{"formula": "chlorotrimethylsilane on the bare GaSb(110) surface", "case": "molecularly adsorbed at 0.63 per nm²", "xc": "r2SCAN+rVV10", "Bader net charge on the adsorbed molecule or its fragments [e]": 0.00, "vacuum-level change caused by the adsorbate [eV]": -0.69}
{"formula": "SiHI2/NiSi2(111) (Si-terminated, Si precoverage 15.6 nm⁻²)", "case": "slab area 1.15 × 10⁻¹⁴ cm² per cell", "xc": "rev-vdW-DF2", "remark": "the surface itself rearranges; the layer rearranges into a lower form than its reference", "net adsorbate charge (Bader partitioning of the electron density) [e]": -0.13, "ΔΦ_ads [eV]": -0.25, "highest-frequency harmonic mode of the adsorbate [cm-1]": 2145}